DFT results

formula	space group	case	functional	remark	result
In at the (10-12)[1-210] symmetric tilt grain boundary in hcp Ru	-	one solute atom per 0.69 nm²	GGA-PBEsol	only its sign in r2SCAN was checked against measurements	solute-induced change in the work of separation per solute atom in the Rice-Wang model, solute staying where cleavage leaves it (negative = embrittling) -0.78 eV
gas-phase dissociative ionization e⁻ + AlCl(SMe) → AlCl + SMe⁺ + 2 e⁻	-	-	CCSD(T)//ωB97X-D3(BJ)	not checked against measurements	thermochemical threshold E_th(0 K) 10.98 eV
InGaZnO4:Tl (R3m, 25% substitution on the Ga site, [Tl] = 3.1×10²¹ cm⁻³)	-	ordered uncharged dopants in a crystal with separate gallium and zinc layers, r2SCAN-optimized lattice of the undoped material, spin-orbit effects ignored	LAK on r2SCAN geometries	not checked against measurements	number of itinerant carriers in the host bands per dopant 0.00
monoclinic Ga2O3	-	substitutional Os impurity at the Ga site, lowest-energy configuration for each charge state	HSE06	the supercell may bias an open shell's anisotropy; not checked against measurements	lowest eigenvalue of the elastic dipole tensor in charge state +1, with the Fermi level at the VBM (positive for lattice expansion) 2.1 eV; P_2 (principal elastic dipole components ordered P_1 ≤ P_2 ≤ P_3, positive = expansive), q = +1, E_F = E_VBM 3.5 eV; largest principal value of the elastic dipole tensor in charge state +1 with the Fermi level at the VBM (positive for lattice expansion) 6.3 eV
single O atom inserted into amorphous Ti35Si22N43	-	in one cell, at the highest saddle of the easiest endless path, with nearby atoms Si 1.70, Ti 1.98, Ti 2.09 Å away, without zero-point energy	RPBE on rescaled r2SCAN geometries	not checked against measurements; a site's energy may be too low, if the glass itself settled; a most stable site has a host atom moved to another place, and a lower one may have been missed; for H in metallic glasses such barriers are mostly above the measured ones; a learned potential made the glass	diffusion activation energy E_D 1.88 eV
wurtzite ZnO	P63mc	Li on Zn's site, charge -1, no free-carrier scattering, 1e20 defects/cm³	r2SCAN + T-matrix and Boltzmann transport	this method missed its lab check on dopants that give free carriers; the defect's scattering is probably a little low	average phonon-defect scattering rate at 1.5 THz 1.1 ns⁻¹; average phonon-defect scattering rate at 2 THz 3.3 ns⁻¹; average phonon-defect scattering rate at 3 THz 27 ns⁻¹; average phonon-defect scattering rate at 4 THz 44 ns⁻¹
bromine–tantalum neutral-atom pair in isolation	-	lowest unrestricted SCF solution located	scalar-relativistic r2SCAN	-	N_α − N_β at R = 0.35 Å 0.00; N_α − N_β at R = 0.4 Å 2; N_α − N_β at R = 0.45 Å 2; N_α − N_β at R = 0.5 Å 0.00; N_α − N_β at R = 0.6 Å 0.00; N_α − N_β at R = 0.7 Å 0.00
polar orthorhombic (Pca21) HfO2 with Be on 3.12% of the cation sites and compensating vacancies on 1.56% of the O sites	-	(111) film at +2% biaxial strain, one quasi-random Hf31BeO63 cell	r2SCAN+rVV10	-	average Bader charge of Be 1.76 e; average Bader charge of Hf 2.73 e; average Bader charge of O -1.37 e